{"formula": "Y3AlN", "sg": "Cmcm", "xc": "DFT-PBEsol", "cell volume per atom [Å3/atom]": 21.3}
{"formula": "HfNb2Ge", "sg": "Cmcm", "case": "(001) facet, 4.1 Å thick film", "xc": "DFT-HSE06", "workfunction [eV]": 4.10}
{"formula": "GaAlS2Se", "sg": "Cmc21", "xc": "DFT (LDA)", "calculated band-gap energy [eV]": 1.32}
{"formula": "W9Tl2Si16", "sg": "P1", "case": "near pair", "xc": "DFT-PBEsol", "remark": "doubtful", "binding energy E_b of the defect pair (negative for attraction) [eV]": -0.364}
{"formula": "VB3", "sg": "R-3m", "case": "(11-20) facet, 4.4 Å thick film", "xc": "HSEsol", "remark": "doubtful: it includes the strain energy of another functional's geometry", "γ_surf [J m-2]": 3.58}
{"formula": "Fe3Co2Pt3Ni4", "sg": "Pm", "case": "neutral vacant Co site (next to 4 Fe, 5 Ni and 3 Pt), vs. pure elements, 24 atoms/cell", "xc": "DFT-PBEsol", "E_f [eV]": 1.72}
{"formula": "InAl3P3Sb", "sg": "R3m", "case": "(11-20) facet, 6.1 Å thick film", "xc": "optPBE-vdW", "remark": "doubtful: it includes the strain energy of another functional's geometry", "γ_surf [J m-2]": 0.79}
{"formula": "Pb5S3SeTe", "sg": "Imm2", "case": "neutral Se interstitial, vs. pure elements, 30 atoms/cell", "xc": "optB88-vdW", "remark": "doubtful: it includes the strain energy of another functional's geometry", "E_f [eV]": 1.73}
{"formula": "4Hb-tantalum diselenide", "sg": "P63/mmc", "case": "Sc dopant on a Ta site (site 1 of 2), 1/16 substitution", "xc": "rVV10", "remark": "doubtful: the cells may differ in a second way, such as a distortion that only some of them made, so their differences needn't come from the stated change", "substitutional energy [eV]": -2.00}
{"formula": "Sr2CaLaIr", "sg": "P4/mmm", "case": "Au dopant on an Ir site, 1/6 substitution", "xc": "MS0", "near-Fermi-level density of states (DOS, window half-width ≈ 0.4 eV) [states/eV per atom]": 0.813}
{"formula": "LaGa3", "sg": "P63/mmc", "case": "neutral La-on-Ga antisite, 24-atom host supercell, Ga-rich regime", "xc": "DFT-PBEsol", "E_f [eV]": 4.00}
{"formula": "Ag2CuAl", "sg": "P4mm", "xc": "DFT-r2SCAN", "E_f [eV per atom]": -0.06}
{"formula": "CuBSSe", "sg": "Cc", "case": "(010) facet, 14.4 Å thick film", "xc": "DFT-r2SCAN", "conduction band minimum below the vacuum level [eV]": 3.88}
{"formula": "BaPd2PAs", "sg": "I4/mmm", "xc": "DFT-r2SCAN", "near-Fermi-level density of states (DOS, window half-width ≈ 0.4 eV) [states/eV per atom]": 0.376}
{"formula": "TiPt2Cu", "sg": "P4/mmm", "case": "(110) facet, 9.1 Å thick film", "xc": "DFT-r2SCAN", "γ_surf [J m-2]": 1.51}
{"formula": "In2GaP2Sb", "sg": "I-4m2", "case": "Cd dopant on an In site, 1/10 substitution", "xc": "r2SCAN+rVV10", "remark": "doubtful: it includes the strain energy of another functional's geometry", "substitutional energy [eV]": 0.47}
{"formula": "LiSrZnF6", "sg": "P312", "xc": "DFT-r2SCAN", "cell volume per atom [Å3/atom]": 13.3}
{"formula": "Ba2LaRuO6", "sg": "R-3", "case": "vanadium dopant on a Ru site, 1/4 substitution", "xc": "DFT-HSE06", "remark": "not the ground state", "calculated widest gap in the density of states around E_F [eV]": 2.315, "calculated ε(lowest unoccupied) − ε(highest occupied) [eV]": 2.315, "net spin magnetization integrated over the cell [Bohr magnetons]": 9, "maximum local spin moment [Bohr magnetons]": 1.895}
{"formula": "Ca2IrSi", "sg": "R3m", "case": "neutral Ir vacancy, 28-atom cell, from the pure elements", "xc": "BEEF-vdW", "E_f [eV]": 2.14}
{"formula": "Ti4Ge2AlPb", "sg": "P2/m", "xc": "DFT-HSE06", "cell volume per atom [Å3/atom]": 18.6}
{"formula": "ScZr3Pd12", "sg": "P4/mmm", "case": "Co dopant on a Pd site (site 4 of 5), 1/24 substitution", "xc": "DFT-r2SCAN", "near-Fermi-level density of states (DOS, window half-width ≈ 0.4 eV) [states/eV per atom]": 0.149, "spin polarization P close to the Fermi level [%]": -45.27, "net spin magnetization integrated over the cell [Bohr magnetons]": 1.348, "maximum local spin moment [Bohr magnetons]": 1.645}
{"formula": "Ti4SnN2O", "sg": "P-6m2", "case": "neutral N interstitial, calculated in a cell of 32 atoms", "xc": "DFT-r2SCAN", "near-Fermi-level density of states (DOS, window half-width ≈ 0.4 eV) [states/eV per atom]": 0.464}
{"formula": "Fe8Co2Pd4CuNi", "sg": "I4/mmm", "xc": "MACE-MPA-0 (machine-learned potential)", "G_VRH [GPa]": 62.09, "aggregate Young's modulus Y (VRH) [GPa]": 164.7, "highest phonon frequency at q = 0 for the cell used in the calculation [1/cm]": 219.3, "ΔE_mix vs. P4/mmm Fe4CoPd2Ni and P4/mmm Fe4CoPd2Cu [meV atom⁻¹]": -0.446, "isotropic Poisson ratio (VRH)": 0.326, "longitudinal wave velocity of the polycrystalline aggregate [km/s]": 5.172}
{"formula": "WAlN2", "sg": "P3m1", "case": "neutral W-on-Al antisite (site 1 of 2), calculated in a cell of 32 atoms", "xc": "DFT-r2SCAN", "near-Fermi-level density of states (DOS, window half-width ≈ 0.4 eV) [states/eV per atom]": 0.221}